Q: What does DFT-HSE06 give for Pt5Au (No. 123) (+2.4% (001) biaxial strain, out-of-plane dimension fixed)?
A: The softest optical mode frequency at q = 0 (negative if unstable) is 25.29 1/cm.